Computed values

DFT-r2SCAN run on monoclinic CaMg2F6 in C2/m, monoclinic finished: electrons per atom (filled shells, F 2p) = 5.8, band centre from the valence band top (filled shells, F 2p) = -1.13 eV
r²SCAN+U+rVV10 run on CsSrCo2Br8 in P-1 finished: electrons per atom (filled shells, Cs 5p) = 6.0, band centre from the valence band top (filled shells, Cs 5p) = -6.75 eV, electrons per atom (filled shells, Co 3d) = 7.2, band centre from the valence band top (filled shells, Co 3d) = -3.27 eV, electrons per atom (filled shells, Br 4p) = 5.6, band centre from the valence band top (filled shells, Br 4p) = -1.49 eV
DFT-r2SCAN run on monoclinic ZrPdZn11 in C2/m, monoclinic finished: electrons per atom (filled shells, Zr 4d) = 3.8, band centre from the Fermi level (filled shells, Zr 4d) = -1.75 eV, electrons per atom (filled shells, Pd 4d) = 9.6, band centre from the Fermi level (filled shells, Pd 4d) = -3.64 eV, electrons per atom (filled shells, Zn 3d) = 10, band centre from the Fermi level (filled shells, Zn 3d) = -7.70 eV
r²SCAN+rVV10 run on Dy-BTC (C9H3DyO6) finished: electrons per atom (filled shells, Dy 5d) = 1.2, band centre from the valence band top (filled shells, Dy 5d) = -3.77 eV, electrons per atom (filled shells, H 1s) = 0.7, band centre from the valence band top (filled shells, H 1s) = -5.05 eV, electrons per atom (filled shells, C 2p) = 2.5, band centre from the valence band top (filled shells, C 2p) = -4.43 eV
DFT-r2SCAN run on hexagonal Ni2InSi in P63/mmc, hexagonal finished: electrons per atom (filled shells, Si 3p) = 2.9, band centre from the Fermi level (filled shells, Si 3p) = -4.69 eV
r²SCAN+rVV10 run on BaPb5Br12 in C2/m finished: electrons per atom (filled shells, Ba 5p) = 6.0, band centre from the valence band top (filled shells, Ba 5p) = -11.56 eV, electrons per atom (filled shells, Pb 6s) = 2.0, band centre from the valence band top (filled shells, Pb 6s) = -6.41 eV, electrons per atom (filled shells, Pb 6p) = 1.4, electrons per atom (filled shells, Br 4p) = 5.4
DFT-r2SCAN run on orthorhombic Ca2RhCuGa in Imm2, orthorhombic finished: electrons per atom (filled shells, Rh 4d) = 8.7, band centre from the Fermi level (filled shells, Rh 4d) = -2.18 eV, electrons per atom (filled shells, Cu 3d) = 9.8, band centre from the Fermi level (filled shells, Cu 3d) = -3.18 eV, electrons per atom (filled shells, Ga 4s) = 1.5, band centre from the Fermi level (filled shells, Ga 4s) = -6.49 eV
DFT-r2SCAN run on tetragonal Y5CoSe4 in I4/m, tetragonal finished: electrons per atom (filled shells, Y 4d) = 2.1, band centre from the Fermi level (filled shells, Y 4d) = -2.83 eV, electrons per atom (filled shells, Co 3d) = 7.9, band centre from the Fermi level (filled shells, Co 3d) = -1.76 eV, electrons per atom (filled shells, Se 4p) = 4.7, band centre from the Fermi level (filled shells, Se 4p) = -4.48 eV
r²SCAN+rVV10 run on C14H9F5N2O2 in P21 finished: electrons per atom (filled shells, N 2p) = 4.1, band centre from the valence band top (filled shells, N 2p) = -4.89 eV, electrons per atom (filled shells, F 2p) = 5.2, band centre from the valence band top (filled shells, F 2p) = -6.10 eV
DFT-r2SCAN run on PdAs2 in Pnnm finished: electrons per atom (filled shells, Pd 4d) = 9.0, band centre from the Fermi level (filled shells, Pd 4d) = -4.23 eV, electrons per atom (filled shells, As 4s) = 1.7, band centre from the Fermi level (filled shells, As 4s) = -11.18 eV, electrons per atom (filled shells, As 4p) = 3.4, band centre from the Fermi level (filled shells, As 4p) = -3.57 eV
r²SCAN+U run on monoclinic YbTi(PO4)2 in C2/m, monoclinic finished: electrons per atom (filled shells, P 3p) = 1.0, band centre from the Fermi level (filled shells, P 3p) = -7.51 eV, electrons per atom (filled shells, O 2p) = 5.0, band centre from the Fermi level (filled shells, O 2p) = -5.22 eV
DFT-r2SCAN run on tetragonal Pd5CdSe in P4/mmm, tetragonal finished: electrons per atom (filled shells, Pd 4d) = 9.4, band centre from the Fermi level (filled shells, Pd 4d) = -2.68 eV, electrons per atom (filled shells, Cd 4d) = 10, band centre from the Fermi level (filled shells, Cd 4d) = -8.59 eV, electrons per atom (filled shells, Se 4p) = 4.2, band centre from the Fermi level (filled shells, Se 4p) = -5.71 eV